argutite (GeO2), N at the O position complexed with N at the O position
functional: r²SCAN
E(+3/+2) - E_VBM: 0.14 eV
E(+2/0) - E_VBM: 0.37 eV
E(0/-1) - E_VBM: 1.28 eV
E(-1/-2) - E_VBM: 1.75 eV

Sr4BiI5 in C2/m, interstitial Bi
functional: r²SCAN+rVV10 with HSE06 band edges
remark: further charges may be stable
E(+2/+1) - E_VBM: 0.57 eV
E_CBM - E(+2/+1): 1.42 eV
E(+1/-1) - E_VBM: 0.67 eV
E_CBM - E(+1/-1): 1.31 eV
E(-1/-3) - E_VBM: 1.77 eV
E_CBM - E(-1/-3): 0.21 eV

β-GaS, F at the S position
functional: DD-RSH-CAM
E(+1/0) - E_VBM: 1.48 eV
E_CBM - E(+1/0): 1.21 eV
E(0/-1) - E_VBM: 1.73 eV
E_CBM - E(0/-1): 0.96 eV

Ca(OH)Cl in P63mc, N on O's site
functional: HSE
E(0/-1) - E_VBM: 3.58 eV
E_CBM - E(0/-1): 3.31 eV

rock-salt BaTe in Fm-3m, Sb on Te's site
functional: r²SCAN+rVV10 with HSE06 band edges
E(+1/0) - E_VBM: 0.37 eV
E_CBM - E(+1/0): 1.93 eV
E(0/-1) - E_VBM: 1.02 eV
E_CBM - E(0/-1): 1.28 eV

BaGa2As2 in P21/c, Te at the As position, Wyckoff position 4e at (0.24, 0.68, 0.05)
functional: r²SCAN+rVV10 with HSE06 band edges
remark: further charges may be stable
E(+1/-1) - E_VBM: 1.51 eV
E_CBM - E(+1/-1): 0.22 eV

SrY2O4 in Pnma, Y vacancy, site 4c at 0.08 0.25 0.39
functional: HSE
remark: further charges may be stable
E(+1/-2) - E_VBM: 1.07 eV
E_CBM - E(+1/-2): 4.27 eV
E(-2/-3) - E_VBM: 1.52 eV
E_CBM - E(-2/-3): 3.82 eV

Bi2P4O13 in C2/c, O vacancy, site 8f at 0.11 0.49 0.39
functional: HSE
E(+2/0) - E_VBM: 3.10 eV
E_CBM - E(+2/0): 3.23 eV
E(0/-1) - E_VBM: 4.88 eV
E_CBM - E(0/-1): 1.45 eV
E(-1/-2) - E_VBM: 6.09 eV
E_CBM - E(-1/-2): 0.25 eV

ScSe2 in C2/m, I on Se's site, site 4i at 0.19 0 0.72
functional: HSE
E(+1/0) - E_VBM: 0.88 eV
E_CBM - E(+1/0): 0.02 eV

orthorhombic ZnSiN2, Cr at the Zn position
functional: HSE
E(+2/+1) - E_VBM: 0.72 eV
E_CBM - E(+2/+1): 4.11 eV
E(+1/0) - E_VBM: 2.22 eV
E_CBM - E(+1/0): 2.61 eV
E(0/-1) - E_VBM: 4.00 eV
E_CBM - E(0/-1): 0.83 eV

Ba2MgBiSb in Cmc21, K at the Ba position, at (0, 0.2, 0.32), Wyckoff 4a
functional: r²SCAN+rVV10 with HSE06 band edges
E(0/-1) - E_VBM: 0.02 eV
E_CBM - E(0/-1): 1.17 eV

Sr6Y2Al4O15 in C2, Mg at the Al position, direct coordinates 0.19 0.05 0.76, Wyckoff symbol 4c
functional: r²SCAN with HSE06 band edges
E(0/-1) - E_VBM: 1.33 eV
E_CBM - E(0/-1): 4.39 eV